Calculated properties

## a-InGaO (In:Ga = 3:1), In atom (bonded to 4 O at 1.97 to 2.10 Å), defect-free, quenched sample 4
HSE06 on r2SCAN geometries results
remark: such values missed their lab check, which had only other elements; a learned potential made the glass
¹¹⁵In C_Q: -323 MHz

## amorphous indium gallium zinc oxide with an atomic ratio of In:Ga:Zn = 4:2:3, In atom (neighbours O at 2.06, 2.06, 2.12, 2.19 and 2.22 Å; nearest metal Zn at 3.00 Å; 2.7 Å from the defect) at interstitial H (charge +1; as a hydroxyl; nearest metals In at 2.6 Å, In at 2.7 Å, Zn at 2.9 Å, In at 3.2 Å and In at 3.3 Å)
LAK on r2SCAN geometries results
remark: such values missed their lab check, which had only other elements; a learned potential made the glass
¹¹⁵In C_Q: 117 MHz
EFG asymmetry parameter η: 0.43

## a-InZnO (In:Zn = 2:1), In atom (bonded to 7 O; to 5 O without the defect; 2.31 Å from the defect) at interstitial H (charge -1; as a hydroxyl; nearest metals In at 2.3 Å, Zn at 2.3 Å, In at 2.4 Å, In at 2.5 Å and In at 2.9 Å)
LAK on r2SCAN geometries results
remark: such values missed their lab check, which had only other elements; a learned potential made the glass; it may ionize in a larger cell; metals trap two of the electrons, and in HSE06 such forms are almost never as stable as charge +1; includes a lasting rearrangement of the glass
¹¹⁵In C_Q: -292 MHz

## amorphous indium gallium zinc oxide with an atomic ratio of In:Ga:Zn = 5:1:3, In atom (bonded to 4 O; to 5 O without the defect; 3.86 Å from the defect) at an O vacancy holding one H (charge -1; as H on metal; the missing O was bonded to 3 In and 1 Zn; nearest metals In at 1.9 Å, Zn at 2.3 Å, In at 2.3 Å, In at 2.5 Å and In at 3.7 Å)
HSE06 on r2SCAN geometries results
remark: such values missed their lab check, which had only other elements; a learned potential made the glass; it may ionize in a larger cell; metals trap two of the electrons, and in HSE06 such forms are almost never as stable as charge +1
¹¹⁵In C_Q: 301 MHz